Within r2SCAN, a (0001)-oriented trigonal Pt3Al5Ge surface (P3m1) is found to have a surface energy σ of 1.04 J/m².
Within r2SCAN, a (111)-oriented monoclinic HfW2O8 surface (P2) is found to have a surface energy σ of 0.73 J/m².
a (102)-oriented orthorhombic BeSiO3 surface (Aem2) was studied in r2SCAN, where its surface energy σ equals 1.66 J/m².
Within r²SCAN+rVV10, a (10-10)-oriented hexagonal SrIn2As2 surface (P63/mmc) is found to have a surface energy σ of 0.77 J/m².
Within r2SCAN, a (11-20)-oriented rhombohedral BiSbS3 surface (R3m) is found to have a surface energy σ of 0.31 J/m².
a (010)-oriented monoclinic SiO2 surface (Cc) was studied in r2SCAN, where its surface energy σ equals 2.24 J/m². Measurements on SiO2 (amorphous) find a mean surface energy of 0.259 J/m² (296 K, surface in air, HF solution calorimetry).
The (10-1) surface of MgTi(PO4)2 (C2/m) was studied in r2SCAN, where its surface energy σ equals 0.78 J/m².
a (10-14)-oriented rhombohedral CaY4ReIr2AlH24 surface (R3m) was studied in r2SCAN (remark: may be polar), where its surface energy σ equals 0.91 J/m².
Within r2SCAN, the (11-20) surface of Be2W3O8 (P63mc) is found to have a surface energy σ of 1.10 J/m².
Within r²SCAN+rVV10, a (010)-oriented monoclinic CsCdTe2 surface (P21/c) (remark: perhaps lowered by a distortion) is found to have a surface energy σ of 0.18 J/m².
The (100) surface of PbAs2Te4 (C2/c) was studied in r²SCAN+rVV10, where its surface energy σ equals 0.30 J/m².
Within r²SCAN+rVV10, the (100) surface of KAu (Fm-3m) is found to have a surface energy σ of 0.22 J/m².
Within r2SCAN, a (01-18)-oriented rhombohedral Ti4CN3 surface (R-3m) is found to have a surface energy σ of 1.57 J/m².
The (011) surface of Y2Si2O7 (P21/m) was studied in r2SCAN, where its surface energy σ equals 1.17 J/m².
Within r2SCAN, a (331)-oriented cubic Zr4Pt2N surface (Fd-3m) is found to have a surface energy σ of 2.16 J/m².
Within r²SCAN+rVV10, a (101)-oriented defect chalcopyrite ZnGa2Te4 surface (I-4) (alternative termination) is found to have a surface energy σ of 0.57 J/m².